With r2SCAN, we obtain for an O atom (bonded to 2 Ga and 1 Zn; 3.93 Å from the defect) at interstitial H (charge -1; as a hydroxyl; nearest metals Ga at 2.4 Å, Zn at 2.6 Å, Zn at 2.8 Å, In at 2.9 Å and Ga at 3.0 Å) in amorphous In-Ga-Zn oxide (In:Ga:Zn = 4:2:3) (remark: such values missed their lab check; a learned potential made the glass; metals trap two of the electrons, and in HSE06 such forms are almost never as stable as charge +1) a quadrupole coupling C_Q of ¹⁷O of 4.39 MHz and a field-gradient asymmetry η of 0.89. Calculations on AB-type thermal ALD of CoSi (A = Co(acac)2, B = SiH2I2) on the Co,Si-terminated CoSi(100) surface (doses: 10 Pa for 2 s then 100 Pa for 10 s, with 5 s purges, acac: acetylacetonate) with a mean-field microkinetic model on rev-vdW-DF2 (worse than guessing on published processes) (remark: this model missed its lab check; growth from the precursor alone may be false; the model has no sink for the precursor's carbon, so any that stays limits growth; some by-products' volatility is assumed; no growth of CoSi, with solid C favoured; that may be false, as this functional puts deposition too far uphill) yield a net Co growth per cycle (300 °C) of 0.00 atoms/nm² and a net Si growth per cycle (300 °C) of 0.0092 atoms/nm². Calculations on nitrogen incorporated at one Si lattice site 4.4 Å beneath the Si-terminated (112) surface of MoSi2 (tetragonal) (N relaxes off the site) with RPBE on rescaled rev-vdW-DF2 geometries (remark: the same calculation in rev-vdW-DF2 missed its lab check on pure metals) yield a substitution energy (N taken from gaseous NH3 minus 3/2 H2, Si returned to solid Si) of 4.34 eV. With r2SCAN+rVV10, we obtain for the reaction [C5H7O2]* + Zr(NMe2)4 → NMe2* + [C5H7O2]Zr(NMe2)3* (Zr(NMe2)4 = tetrakis(dimethylamido)zirconium) at a full inhibitor layer of acetylacetone (enol) (bound by Hacac → C5H7O2* + ½ H2; 3.4 per nm²) on TiN (100), bare (1.78 nm² cell) (remark: not checked against measurements; from a constrained structure, not a true saddle) a transition-state energy (relative to the separated reactants) of 3.17 eV. With optB88-vdW//rev-vdW-DF2, we obtain for tetragonal palladium oxide (P42/mmc, No. 131) (remark: not checked against measurements; counts from a falsely ferromagnetic state of an element) a harmonic free energy of formation at 200 °C (from solid Pd and O2 gas at 1 bar) of -0.375 eV/atom, a harmonic free energy of formation at 300 °C (from solid Pd and O2 gas at 1 bar) of -0.326 eV/atom and a harmonic free energy of formation at 400 °C (from solid Pd and O2 gas at 1 bar) of -0.278 eV/atom. With LAK on r2SCAN geometries, we obtain for InP (space group F-43m) doped with 7.3×10²⁰ cm⁻³ Be occupying 3.7% of the In sublattice (periodic array of neutral dopants, at the undoped r2SCAN+rVV10 lattice, no spin-orbit coupling) (remark: not checked against measurements) a Fermi level below the valence band edge (undoped host with as many holes in rigid bands) of 0.185 eV and a density of states at the Fermi level (undoped host with as many holes in rigid bands) of 6e+21 per eV per cm³. Calculations on solid Mo(C8H10)(CO)3 (C8H10 has SMILES Cc1cccc(C)c1) (molecular crystal, space group P21/m, 2 formula units per primitive cell, hypothetical packing copied from the Cr analogue) with rev-vdW-DF2 (remark: this method missed its lab check on differences between like compounds; this functional's sublimation energies depend on the pseudopotentials) yield a static sublimation energy (no vibrations) of 110.3 kJ/mol, a sublimation enthalpy at 298 K of 104.4 kJ/mol, an energy to separate the crystal into unrelaxed molecules of 113.7 kJ/mol and an energy change of a free molecule on relaxing from its shape in the crystal of -3.4 kJ/mol. With optB88-vdW//rev-vdW-DF2, we obtain for the reaction cyclo[CH2CH2CH2CHCH]* → cyclo[CH2CH2CHCHCH]* + H* on Si-terminated NbSi2(10-12) (remark: not checked against measurements) a reaction energy (each species adsorbed separately) of -0.02 eV. Calculations on a surface Ni atom (bonded to 6 Al and 3 Ni, and to N of the adsorbate; 0.1 Å below the adsorbate-free surface's top heavy atom) beside intact adsorbed N2O on clean NiAl(110) slab (coverage 1.08 per nm²) with r2SCAN on r2SCAN+rVV10 geometries (remark: at best metastable, as a reacted form is lower) yield a Bader charge of Ni (ground state) of -1.22 e and a Bader charge of Ni (with the core hole, counting its charge) of -0.56 e. Calculations on phosphorus substituting for cobalt at the Σ5 (310)[001] symmetric tilt grain boundary in fluorite CoSi2 (one solute atom per 0.89 nm²) with RPBE (remark: not checked against measurements) yield a segregation energy from a substitutional site in bulk CoSi2 (negative if bound) (most stable site) of -0.48 eV. Calculations on the initial uptake of MoOF4 with no inhibitor on uncovered Mo(110) compared with a SiOCH surrogate, methylated amorphous SiO2 carrying 2.8 Si-bound CH3 and 1.4 OH per nm² (precursor at 10 Pa) with transition-state theory on optB88-vdW//r2SCAN+rVV10 (no better than guessing on published processes) (remark: r2SCAN+rVV10 missed its lab check on sticking probabilities; first steps on ideal surfaces, not a film's selectivity; one patch of a glass that a learned potential made; the slab may have a lower form; this approach missed its lab check on selectivity; uptake on Mo(110) may be too high) yield a log10 of the uptake rate on Mo(110) over that on SiOCH (250 °C) of 4.1, a log10 of the uptake rate on Mo(110) over that on SiOCH (400 °C) of 4.2 and a log10 of the uptake rate on Mo(110) over that on SiOCH (550 °C) of 4.2. With PBEsol on r2SCAN+rVV10 geometries, we obtain for a rutile cell of 8 TiO2 formula units with 2 Ti replaced with Sc and 2 Li inserted interstitially (lowest arrangement found, stress-free, space group C2, the ideal rutile cell's axes a ≤ b) (remark: not checked against measurements) a mean Born effective charge of O along a of -2.61 e, a mean Born effective charge of O along b of -2.74 e, a mean Born effective charge of O along c of -3.15 e, a mean Born effective charge of Li along a of 1.09 e, a mean Born effective charge of Li along b of 1.09 e and a mean Born effective charge of Li along c of 0.94 e. With LDA, we obtain for polar orthorhombic (space group No. 29) Hf0.5Zr0.5O2 with Ca on 3.12% of cation sites, compensating V_O on 1.56% and uncompensated V_O on 1.56% of O sites (stress-free, one quasi-random Zr16Hf15CaO62 cell, uniform polarization reversal through the tetragonal structure) (remark: the same calculation in r2SCAN+rVV10 missed its lab check; real films switch at far lower fields) an intrinsic coercive field from the path's steepest slope (forward) of 8.0 MV/cm and an intrinsic coercive field from the path's steepest slope (backward) of 8.5 MV/cm. With transition-state theory on optB88-vdW//r2SCAN+rVV10, we obtain for the reaction SiMe2(NMe2)2 → SiMe2(NMe2)* + NMe2* (SiMe2(NMe2)2 = bis(dimethylamino)dimethylsilane) on a-TiO2 (4.1 OH/nm²) (1.46 nm² cell, gas at 10 Pa) (remark: r2SCAN+rVV10 missed its lab check on sticking probabilities; a lower path may exist; one patch of a glass that a learned potential made; the product can fall back, so it assumes a further step that takes 1 s; with estimated vibrations) a log10 of the net rate per site in s⁻¹, ignoring competing reactions (150 °C) of -2.9, a log10 of the net rate per site in s⁻¹, ignoring competing reactions (250 °C) of -4.5, a log10 of the net rate per site in s⁻¹, ignoring competing reactions (350 °C) of -6.7 and a log10 of the net rate per site in s⁻¹, ignoring competing reactions (450 °C) of -8.3. Calculations on the electron-induced dipolar dissociation of gaseous SiF3I into I⁻ and SiF3⁺ with CCSD(T)//ωB97X-D3(BJ) (remark: not checked against measurements) yield a thermochemical threshold energy at 0 K of 9.50 eV. With B2GP-PLYP-D3(BJ)//ωB97X-D3(BJ), we obtain for the gas-phase ion-pair formation e⁻ + IrI(CO)3 → Ir(CO)3⁺ + I⁻ + e⁻ (remark: not checked against measurements) a thermochemical threshold energy at 0 K of 7.93 eV.